Simulation summary

Ethanethiol adsorbed on bare Cu(111) surface (at a gas pressure of 10 Pa, in a 0.88 nm² simulation cell) was studied in transition-state theory on rev-vdW-DF2//r2SCAN+rVV10 (remark: this method missed its lab check on desorption), where its log10(equilibrium coverage) of the molecularly adsorbed species at 250 °C, as a fraction of sites and with reactions neglected equals -5.7.
Within transition-state theory on rev-vdW-DF2//r2SCAN+rVV10, trimethylaluminium adsorbed on a full inhibitor layer of bis(dimethylamino)dimethylsilane (bound by SiMe2(NMe2)2 + H* → SiC4H12N* + C2H7N; 2.1 per nm²), less one molecule per cell, on amorphous SiO₂ with 4.1 OH per 100 Å² of surface (at a gas pressure of 10 Pa, in a 1.45 nm² simulation cell) (remark: not checked against measurements; one patch of a glass that a learned potential made; the reference layer relaxed to a lower form; the slab has a lower form; with estimated vibrations) is found to have a log10(equilibrium coverage) of the molecularly adsorbed species at 250 °C, as a fraction of sites and with reactions neglected of -4.0.
Bis(cyclopentadienyl)dihydridomolybdenum adsorbed on a full inhibitor layer of bis(dimethylamino)dimethylsilane (bound by SiMe2(NMe2)2 + H* → SiC4H12N* + C2H7N; 1.8 per nm²) on amorphous Al₂O₃ with 7.2 OH per 100 Å² of surface (at a gas pressure of 10 Pa, in a 1.11 nm² simulation cell) was studied in transition-state theory on r2SCAN+rVV10 (remark: not checked against measurements; one patch of a glass that a learned potential made; the slab has a lower form; with estimated vibrations), where its log10(equilibrium coverage) of the molecularly adsorbed species at 250 °C, as a fraction of sites and with reactions neglected equals -8.3.
Within transition-state theory on r2SCAN+rVV10, RuO4 adsorbed on a full inhibitor layer of methanesulfonic acid (bound by MeSO3H + NH2* → CH3SO3* + NH3; 3.4 per nm²), less one molecule per cell, on amorphous Si₃N₄ film surface with NH₂ and NH site densities of 4.3 and 4.3 nm⁻², respectively (at a gas pressure of 10 Pa, in a 1.16 nm² simulation cell) (remark: not checked against measurements; one patch of a glass that a learned potential made; the slab has a lower form; with estimated vibrations) is found to have a log10(equilibrium coverage) of the molecularly adsorbed species at 250 °C, as a fraction of sites and with reactions neglected of -5.3.